First-principles data

According to PBEsol, AgO (silver monoxide) (space group #131) (+0.75% (001) biaxial strain) has a unit-cell parameter a of 3.251 Å, a c lattice constant of 5.435 Å, a volumetric mass density of 7.163 g/cm3, a mean nearest-neighbour (NN) spacing of 2.119 Å, a shortest bond length from Ag to its first coordination sphere of 2.119 Å and a longest center-to-vertex distance in the Ag coordination polyhedron of 2.119 Å. Measurements on unstrained AgO (P21/c) find a density of 7.5 g/cm³ (298 K).
At the TPSS level, Al1 Fe1 La2 O6 (space group #123) (remark: doubtful: it includes the strain energy of another functional's geometry) shows a ΔEf of -2.92 eV atom⁻¹.
At the PBEsol level, C4 Hf1 Mo1 Ta2 (space group #160) (uniaxial strain ε = +1.5% along [1-100]) shows an average volume per atom of 11.1 Å³ per atom.
At the MACE-MPA-0 (machine-learned potential) level, ordered W0.5Mo0.5N (space group #44) shows an average volume per atom of 9.9 Å³ per atom.
According to r²SCAN+rVV10, ordered SnS1.75Se0.25 (space group #6) (uniaxial strain ε = -3% along [100]) has a theoretical bandgap of 0.95 eV.
According to PBEsol, Ta1 W3 (space group #65) has a density of states within about 0.2 eV of the Fermi energy of 0.373 states/eV per atom and an average Fermi velocity of 7.493 10⁵ m/s.
According to LDA, Al3 N1 P2 (space group #156) (+3% biaxial strain in (0001), no Poisson relaxation) has an energy difference ΔE with respect to the unstrained lattice of 20.88 meV per atom and an average in-plane normal stress (+ tensile, − compressive) of 6.388 GPa.
At the PBEsol level, Hf2 O8 Si1 Zr1 (space group #6) shows an average volume per atom of 10.9 Å³ per atom.
At the PBE level, ordered FeSn0.25Si0.75 (space group #146) (uniaxial strain ε = +0.5% along [0001]) shows a mean ε_trans of -0.132 %.
According to LDA, Co1 Ni1 Pt1 (space group #44) (+2% (001) biaxial strain) has a density of states within about 0.2 eV of the Fermi energy of 1.070 states/eV per atom, an average Fermi velocity of 2.960 10⁵ m/s, a spin polarization near the Fermi level of -64.39 % and a largest single-site spin moment (m_max) of 1.821 μ_B.
According to PBE, Mo2 Ru3 (space group #164) (external pressure of 5 GPa) has a density of states within about 0.2 eV of the Fermi energy of 0.970 states/eV per atom.
At the AM05 level, Sc2O2Se (space group I4/mmm) (at 3 GPa) shows a theoretical bandgap of 1.17 eV.